First-principles data

HfTiN2 (Pmmn) was studied in r2SCAN+D3(BJ)-ATM, where its mean atomic volume equals 10.5 Å3/atom.
An isolated sheet of ordered Sb2S1.5Te1.5 (Cm, monoclinic) (1 layer) was studied in PBE+D3(BJ), where its enthalpy of formation equals -0.12 eV per atom.
the Mn1 Ta1(100) surface (Cmmm, orthorhombic) (11.1 Å film) was studied in r²SCAN, where its near-Fermi-level density of states (DOS, window half-width ≈ 0.2 eV) equals 0.959 states/eV per atom, its spin polarization near the Fermi level equals 2.34 % and its maximum site-projected spin moment equals 3.861 Bohr magnetons.
the Bi1 Sb1(010) surface (P21/m, monoclinic) (6.7 Å film) was studied in PET-MAD-S 1.6 (machine-learned potential), where its surface energy equals 0.55 J m⁻².
Within PBE+D3(BJ), the neutral copper interstitial in Se (P3121, trigonal) (27-atom cell) is found to have a largest displacement magnitude among host-lattice atoms of 0.450 Å.
The (100) surface of ScGaO3 (C2/m) (18.8 Å film) was studied in GGA-PBEsol, where its ionization potential equals 6.48 eV.
Within rev-vdW-DF2, α-Ta2C (P-3m1) is found to have a near-Fermi-level density of states (DOS, window half-width ≈ 0.2 eV) of 0.229 states/eV per atom and an average Fermi velocity of 4.634 10⁵ m/s.
Within GGA-PBEsol, Ba2 O6 Ti1 Zr1 (Fm-3m, cubic) is found to have a mean atomic volume of 13.5 Å3/atom.
Within HSE06@PBE, the (11-20) surface of Cd2PI (P3m1) (8.7 Å film) is found to have an EA of 3.62 eV.
As1 In3 Sb2 (I-4m2, tetragonal) was studied in PET-OMat-S (machine-learned potential), where its mean atomic volume equals 34.2 Å3/atom.
Within DFT-LDA, the (010) surface of GeSc2SeTe3 (Imm2) (11.6 Å film) (remark: doubtful: it includes the strain energy of another functional's geometry) is found to have a surface energy of 0.39 J m⁻².
Within MACE-MPA-0 (machine-learned potential), the Ag1 Se1(110) surface (F-43m, cubic) (19.0 Å film) is found to have a surface energy of 0.17 J m⁻².
Within PBEsol+D3, Se5S4 (P1) (remark: doubtful: it includes the strain energy of another functional's geometry) is found to have an enthalpy of formation of -0.01 eV per atom.
Within GGA-PBE, the hcp Pt(11-20) surface (5.5 Å film) is found to have a nearest-neighbor distance averaged over all atoms of 2.548 Å, a slab thickness between the outermost nuclei of 3.728 Å and a shortest nearest-neighbor distance of 2.548 Å.
the cubic ZrN(110) surface (6.4 Å film) was studied in GGA-PBEsol, where its near-Fermi-level density of states (DOS, window half-width ≈ 0.2 eV) equals 0.427 states/eV per atom.
An isolated sheet of Hf1 S1 Se1 (P3m1, trigonal) (1 layer) was studied in HSE, where its theoretical smallest direct gap equals 2.427 eV.